DFT results

According to GFN1-xTB (tight binding), CuAg<sub>3</sub>Cl<sub>2</sub>Br<sub>2</sub> (space group R-3m) has a Hill shear modulus of 11.93 GPa, a Young's modulus (Voigt–Reuss–Hill average) of 33.69 GPa, a stiffness matrix element C11 of 76.17 GPa, a stiffness matrix element C12 of 49.67 GPa and a stiffness matrix element C13 of 61.50 GPa.
According to PBEsol, Sr2Pb2ZrSnTi2O12 (space group I4mm) (-2% biaxial strain in the (110) plane) has a strain perpendicular to the (110) plane of 1.427 %.
According to PBEsol, PbSiGe<sub>2</sub> (space group P-4m2) has a ΔH<sub>f</sub> of 0.22 eV atom⁻¹.
At the LDA level, InGaS3 (space group Cm) shows a hole effective mass m<sub>h</sub>* harmonically averaged over directions of 0.873 m0.
At the PBEsol level, Ba<sub>2</sub>H<sub>3</sub>NO<sub>6</sub> (space group P-62m) shows an effective mass of electrons of 3.35 m0.
According to PBE, AgSbSeTe (space group P3m1) (+2% biaxial strain parallel to (0001), zero out-of-plane strain) has a ΔE vs. the undeformed cell of 7.368 meV per atom and a direction-averaged in-plane stress σ<sub>ip</sub> (positive for tension) of 2.116 GPa.
According to PBEsol, Al<sub>2</sub>CuCo (space group Fm-3m) has a theoretical band gap of 0.00 eV.
According to SevenNet-l3i5 (machine-learned potential), AuNiB (space group Pmn21) (remark: doubtful: it relaxed to a cell whose proportions differ from the given one's by over 8%) has a lowest Γ-point phonon frequency excluding acoustic modes (imaginary reported as negative) of 66.03 cm⁻¹.